(10$\bar{1}$0)-oriented vanadium aluminum carbide MAX phase surface (space group No. 194), 12.6 Å film; MACE-MPA-0 (machine-learned potential); surface formation energy: 3.0 J m⁻²
TiTaNbC3 (space group P3m1); PET-MAD-S 1.6 (machine-learned potential); G$_{VRH}$: 161.1 GPa; E$_{VRH}$: 394.0 GPa; C$_{11}$: 441.9 GPa; C$_{12}$: 113.7 GPa; C$_{13}$: 156.0 GPa; C$_{33}$: 396.6 GPa
(010)-oriented AsGa$_{3}$Sb$_{2}$ surface (space group No. 44), 12.9 Å film; PBE+D3(BJ); calculated direct band gap: 0.329 eV
(11$\bar{2}$0)-oriented HfN$_{3}$TiV surface (space group No. 156), 6.1 Å film; DFT-PBE (remark: doubtful); vacuum work function: 3.3 eV
CoGe$_{2}$Si$_{2}$Ti (space group No. 160), neutral Co$_{\mathrm{Ti}}$, 24-atom cell; RPBE; density of states within about 0.4 eV of the Fermi energy: 0.477 states/eV per atom
As$_{2}$CCa$_{2}$Y$_{2}$ (space group No. 187), neutral V$_{\mathrm{C}}$, 28-atom cell; DFT-PBEsol; average outward relaxation of the first-neighbor shell around the defect: 0.135 Å; maximum atomic displacement in the host lattice: 0.170 Å
BSbO4 (space group I-4), (100) surface, 4.8 Å film; MACE-MPA-0 (machine-learned potential); surface formation energy: 1.0 J m⁻²
(110)-oriented Fe$_{2}$PdPt surface (space group No. 47), 6.5 Å film; DFT-PBEsol; vacuum work function: 5.0 eV
AsGa$_{3}$P$_{2}$ (space group No. 156), Sn$_{\mathrm{Ga}}$ (next to 4 P), 1 in 12; DFT-PBEsol; lattice constant a: 3.945 Å; c-axis length: 9.574 Å; average bond length at the dopant site (4 nearest neighbors): 2.531 Å; change in cell volume per atom: 2.848 %
sodium yttrium sulfide (space group No. 166), neutral V$_{\mathrm{Y}}$, 28-atom cell; DFT (r2SCAN); average outward relaxation of the first-neighbor shell around the defect: 0.058 Å; maximum atomic displacement in the host lattice: 0.105 Å
MnNiZn2 (space group P4/mmm), (110) surface, 3.7 Å film; DFT (LDA); total magnetic moment per atom: 0.8 μB per atom
(100)-oriented HfN$_{6}$Ti$_{3}$Zr$_{2}$ surface (space group No. 12), 9.3 Å film; DFT-PBEsol; surface formation energy: 2.7 J m⁻²
Al4Zr2C5 (space group R-3m), neutral Zr vacancy, 33-atom cell; BLYP; density of states within about 0.4 eV of the Fermi energy: 0.353 states/eV per atom
TiSiC2 (space group R3m), (11-20) surface, 9.6 Å film; WC; ionisation energy: 4.3 eV
(100)-oriented BrPbS$_{2}$Sb surface (space group No. 12), 6.8 Å film; PBE0@PBE; calculated VBM–CBM gap: 1.9 eV
(010)-oriented Mo$_{3}$NbW$_{2}$ surface (space group No. 38), 4.5 Å film; MACE-MPA-0 (machine-learned potential); surface formation energy: 2.7 J m⁻²
CuNiS$_{2}$ (space group No. 156), Mn$_{\mathrm{Ni}}$ (site 3 of 3), 1 in 9; DFT-PBE; density of states within about 0.4 eV of the Fermi energy: 0.482 states/eV per atom; spin polarization ratio near the Fermi energy: 7.55 %; largest local magnetic moment (spin contribution): 3.465 μ_B
(11$\bar{2}$0)-oriented ordered InP$_{0.5}$As$_{0.5}$ surface (space group No. 160), 4.3 Å film; hybrid DFT (HSE06); calculated direct band gap: 2.364 eV
(010)-oriented ordered Hf$_{0.4}$Zr$_{0.2}$Ti$_{0.4}$N surface (space group No. 44), 6.6 Å film; DFT-PBEsol; vacuum work function: 2.4 eV
(10$\bar{1}$0)-oriented 2H-silicon carbide surface (space group No. 186), 5.4 Å film, hydrogen-capped; PBE+rVV10L (remark: doubtful: it includes the strain energy of another functional's geometry); surface energy γ relative to the bulk crystal and gas-phase H$_{2}$: 0.140 J m⁻²
(11$\bar{2}$0)-oriented WC-type tantalum carbide surface, 9.1 Å film; DFT-PBEsol; vacuum work function: 4.2 eV; vs experiment: TaC (Fm-3m): work function 3.7 eV (in vacuum, approximate)
(010)-oriented ordered Ga$_{0.5}$Al$_{0.5}$As surface (space group No. 8), 8.0 Å film; DFT (r2SCAN); electron affinity χ: 3.7 eV
MoN$_{2}$Ta (space group No. 156); SCAN; density of states within about 0.4 eV of the Fermi energy: 0.309 states/eV per atom
(110)-oriented AgAl$_{2}$Cu surface (space group No. 99), 4.0 Å film; DFT-PBEsol; surface formation energy: 1.2 J m⁻²
HfSiC2 (space group P3m1); DFT-PBEsol; ΔH$_{f}$: -0.1 eV atom⁻¹
BiSbSeTe2 (space group R3m), sheet, 2 layers; r2SCAN+rVV10 (remark: doubtful); ionisation energy: 5.7 eV
GeSi3 (space group P2/m), P substituting for Si (next to 4 Si), 1 in 24; DFT (r2SCAN); calculated max. energy gap near E$_{F}$: 0.465 eV; calculated occupied-unoccupied gap: 0.000 eV
(010)-oriented CdO$_{6}$TaV surface (space group No. 8), 3.7 Å film; DFT-PBEsol; nearest-neighbor distance averaged over all atoms: 1.824 Å; film thickness (nucleus to nucleus): 2.809 Å; shortest interatomic contact: 1.663 Å
(100)-oriented ordered Hf$_{0.5}$Ti$_{0.5}$GeSi surface (space group No. 5), 8.8 Å film; PW91; density of states within about 0.2 eV of the Fermi energy: 0.504 states/eV per atom
Cu2ZrPd (space group P4/mmm); DFT-PBEsol; density of states within about 0.4 eV of the Fermi energy: 0.783 states/eV per atom
carbon (space group No. 166), As$_{\mathrm{C}}$, under +0.5% of biaxial strain in the (111) plane, 1 in 32; DFT-PBEsol; calculated max. energy gap near E$_{F}$: 3.489 eV; calculated occupied-unoccupied gap: 0.000 eV; vs experiment: undoped C (diamond, Fd-3m): band gap 5.45 eV
ordered W$_{0.5}$Mo$_{0.5}$SeTe (space group No. 156), vanadium substitutional on W, 1 in 4; PET-OMAD-S (machine-learned potential) (remark: doubtful: it includes the strain energy of another functional's geometry); substitution energy E$_{sub}$: -0.8 eV